DFT results

## O3 adsorbed on Ru(0001) precovered with 4.9 C2H5 per nm², 1.02 nm² cell
rev-vdW-DF2 results
remark: includes a transfer of charge that depends on the cell, and is probably overstated; an adsorbed state may be short-lived; only a state on top of the layer, and a chemisorbed one may have been missed; it may split as it lands; the layer has a lower arrangement that the search missed; the search may have missed a lower arrangement of the layer
sum of net atomic Bader charges over the adsorbate: -0.66 e
ΔΦ_ads: 1.03 eV
largest harmonic frequency of the adsorbed species: 971 cm⁻¹

## ordered Hf₀.₅Zr₀.₅O₂ (No. 2), In_Zr center, chemically ordered alloy
DD-RSH-CAM results
remark: this method missed its lab check
(+1/−1) level relative to the valence band maximum: 1.63 eV

## gas-phase protolysis TiH(CH3)Cp2 + H2 → TiH2Cp2 + CH4
ωB97X-D3(BJ) results
reaction entropy change ΔS at 298 K and a pressure of 1 bar: 13.7 J/(mol K)
ΔZPE of reaction: 13.3 kJ mol⁻¹

## bare Co(0001) slab, surface Co atom (bonded to H and 9 Co; level with the adsorbate-free surface's top heavy atom; one of 2 alike) beside the adsorbed product of the step OH* → O* + H* (earlier: OH is adsorbed alone), coverage = 1.19/nm2
r²SCAN ΔSCF on r²SCAN+rVV10 geometries results
remark: the product may have lower forms; about the mean of a spin-split line
binding energy offset of the cobalt 2p3/2 photoemission peak from the substrate's own peak: -0.10 eV
initial-state contribution to the Co 2p3/2 core-level shift relative to the substrate peak: -0.10 eV
final-state contribution to the Co 2p3/2 core-level shift relative to the substrate peak: 0.00 eV